Computed values

* [HfCl(OH)<sub>5</sub>]²⁻ in aqueous solution, singlet octahedral complex: ωB97M-V/SMD//B3LYP-D4 with no outer waters Wiberg bond order of the Hf–Cl bond 0.46, lowest Hf–OH WBI 0.64, max. WBI(Hf–OH) 0.72
* clean (100) face of TiN versus amorphous Si<sub>3</sub>N<sub>4</sub> carrying 4.3 NH<sub>2</sub> and 4.3 NH groups per square nanometer, initial uptake of tricarbonyl(trimethylenemethane)ruthenium after the inhibitor butanal (100 Pa; a full layer wherever it stays), precursor pressure at the surface 10 Pa: transition-state theory on r2SCAN+rVV10 (no better than guessing on published processes) (remark: this method missed its lab check on sticking probabilities; first steps on ideal surfaces, not a film's selectivity; one patch of a glass that a learned potential made; the limits are for a further step that takes 1 s or no time; the slab has a lower form; this approach missed its lab check on selectivity; uptake on TiN(100) is rough) lower limit of log10 of the uptake rate on TiN(100) over that on Si<sub>3</sub>N<sub>4</sub> at 150 °C -21.6, lower limit of log10 of the uptake rate on TiN(100) over that on Si<sub>3</sub>N<sub>4</sub> at 250 °C -19.1, lower limit of log10 of the uptake rate on TiN(100) over that on Si<sub>3</sub>N<sub>4</sub> at 350 °C -18.0, upper estimate of the log10 relative uptake rate, TiN (100) versus Si<sub>3</sub>N<sub>4</sub>, at 150 °C -17.6, upper estimate of the log10 relative uptake rate, TiN (100) versus Si<sub>3</sub>N<sub>4</sub>, at 250 °C -12.8, upper estimate of the log10 relative uptake rate, TiN (100) versus Si<sub>3</sub>N<sub>4</sub>, at 350 °C -11.1